{"formula": "gas-phase reaction SiH3(CH2tBu) → SiH2 + neopentane", "xc": "transition-state theory on ωB97M(2)//PBE0-D3(BJ)", "remark": "not checked against measurements", "log10 k∞ (s⁻¹) at 200 °C": -18.9, "log10 k∞ (s⁻¹) at 300 °C": -13.2, "log10 k∞ (s⁻¹) at 400 °C": -9.2}
{"formula": "CH2CHOH adsorbed on the Rh (111) facet", "xc": "optB88-vdW//rev-vdW-DF2", "remark": "the same calculation in rev-vdW-DF2 missed its lab check", "ΔE_ads (negative for stable adsorption) [eV]": -1.30, "E_form (ref. CH4(g), H2O(g), H2(g)) [eV]": 1.61}
{"formula": "fluorinated monoclinic HfO2(-111), with 18.3 F per nm²", "case": "O atom (bonded to C, and to Hf of the surface) of intact adsorbed Mo(CO)6, coverage 0.76 per nm²", "xc": "r2SCAN ΔSCF on r2SCAN+rVV10 geometries", "remark": "its lab check passed, but had no case like this; the surface is metastable, as it has a lower form; a bond of the surface opens", "O 1s XPS binding energy referred to the vacuum level of the surface before adsorption and calibrated to a single measured peak [eV]": 539.74, "O 1s core-level shift with respect to the substrate line [eV]": 1.91, "O 1s initial-state shift vs. the substrate line [eV]": 1.49, "final-state (screening) contribution to the O 1s binding energy shift from the substrate line [eV]": 0.42}
{"formula": "zincblende GaAs", "case": "Ge replacing As", "xc": "hybrid DFT (HSE06)", "remark": "spin-orbit coupling matters here, and is left out; may be too deep; not checked against measurements", "E(-1/0) - E_VBM [eV]": 0.18, "E_CBM - E(-1/0) [eV]": 1.18, "experiment": "GaAs (F-43m): defect level above the valence band 0.04 eV (for Ge, acceptor), defect level above the valence band 0.038 eV (for Ge, simple acceptor)"}
{"formula": "pristine wurtzite ZnO(10-10)", "case": "reaction HfCl4 → HfCl3* + Cl* (dissociative adsorption), surface supercell of 1.34 nm²", "xc": "ωB97M-V//r2SCAN+rVV10", "remark": "not checked against measurements", "pre-reaction adsorption energy, negative when bound [eV]": -4.22, "E_rxn (product vs. separated reactants) [eV]": -3.97}
{"formula": "β-Si3N4", "case": "Er replacing Si, -1 charge state, 1 × 10²⁰ defects per cm³, excluding phonon scattering by free carriers", "xc": "PBEsol (partly with r2SCAN force constants) + T-matrix and Boltzmann transport", "remark": "the same calculation in r2SCAN missed its lab check on dopants that give free carriers; the defect's scattering is probably a little low; this method makes the pure crystal's conductivity far too high", "average phonon-defect relaxation rate 1/τ at 2 THz, force-constant change only [ns⁻¹]": 4.8, "average phonon-defect relaxation rate 1/τ at 3 THz, force-constant change only [ns⁻¹]": 54, "average phonon-defect relaxation rate 1/τ at 4 THz, force-constant change only [ns⁻¹]": 210, "average phonon-defect relaxation rate 1/τ at 6 THz, force-constant change only [ns⁻¹]": 230, "average phonon-defect relaxation rate 1/τ at 8 THz, force-constant change only [ns⁻¹]": 190, "average phonon-defect relaxation rate 1/τ at 12 THz, force-constant change only [ns⁻¹]": 120}
{"formula": "gaseous AlEt2", "case": "name: diethylaluminium", "xc": "ωB97X-D3(BJ)", "Al Hirshfeld charge [e]": 0.36, "Hirshfeld charge of each ethyl fragment [e]": -0.18, "Hirshfeld atomic spin population of aluminum": 0.76, "Hirshfeld spin population on each ethyl ligand": 0.12}
{"formula": "gaseous carbonyl fluoride (COF2)", "case": "O atom (bonded to C), isolated-molecule calculation", "xc": "RPBE ΔSCF on r2SCAN+rVV10 geometries", "O 1s ionization potential (IP, relative to vacuum, aligned to one experimental line) [eV]": 540.42, "XPS chemical shift of O 1s vs. O bonded to 2 H in H2O(g) [eV]": 0.52}
{"formula": "process e⁻ + TaF3(OH) → TaF3 + OH⁻ (dissociative attachment, gas phase)", "xc": "ωB97M-V//ωB97X-D3(BJ)", "remark": "not checked against measurements", "Eth (thermochemical, 0 K) [eV]": 2.95}
{"formula": "MoS2 (4 layers, stacked AbA BcB CaC AbA)", "case": "site order bottom to top, uppercase = anion, symmetric double-gate doping, Tel = 300 K, fixed ions, ΔV = V_vac(top) − V_vac(bottom), each extrapolated to the midplane of the outermost atoms", "xc": "rev-vdW-DF2 with spin-orbit coupling", "remark": "the same calculation in r2SCAN+rVV10 missed its lab check", "electrostatic potential step at p = 3×10¹³ cm⁻² [mV]": -71.0, "electrostatic potential step at p = 1×10¹³ cm⁻² [mV]": -135.2, "electrostatic potential step at p = 0.3×10¹³ cm⁻² [mV]": -171.2, "electrostatic potential difference across the undoped stack [mV]": -189.1, "electrostatic potential difference across the stack at an electron concentration of 0.3×10¹³ cm⁻² [mV]": -162.9, "electrostatic potential difference across the stack at an electron concentration of 1×10¹³ cm⁻² [mV]": -112.6}
{"formula": "Cu(111) whose terrace holds 4.6 Cl atoms per nm²", "case": "etch step *CuCl + *Cl → CuCl2(g) (the Cu is an adatom, and takes Cl from the terrace), cell area 0.88 nm²", "xc": "rev-vdW-DF2//r2SCAN+rVV10", "remark": "not checked against measurements", "barrier height [eV]": 0.12, "transition-state energy relative to the adsorbed products [eV]": 0.47}
{"formula": "MoSi2", "sg": "I4/mmm", "case": "dissolved Li, rich limits set by the pure elements or spontaneous vacancies, ignoring other compounds", "xc": "RPBE on r2SCAN geometries", "remark": "the same calculation in r2SCAN missed its lab check; may not be converged with the cell's size; this route is in doubt", "equilibrium activation energy Q for diffusion via Si vacancies in the Mo-rich limit, measured from its lowest-energy site [eV]": 2.41, "Q (V_Si mechanism, equilibrium, Si-rich, from the most stable site) [eV]": 3.10}